[r2SCAN] ordered Hf₀.₅Zr₀.₅O₂ (No. 7), (C_{O}–Hᵢ) defect complex, polar orthorhombic phase, alternating Hf and Zr (001) planes, -3 charge state, 4-fold coordinated O site, C1 symmetry (remark: the structure may be metastable in r2SCAN): H–Zr bond length at the defect = 1.967 Å, mean separation of the defect's carbon atom from 2 neighbouring zirconium atoms = 2.107 Å, total spin moment m_spin = 0 μ_B
[HSE06 at r2SCAN's lattice] zircon (ZrSiO₄), (V_{O}–Hᵢ) defect complex, C1-symmetric defect with net charge -1: d_min(H–Zr) at the defect = 1.917 Å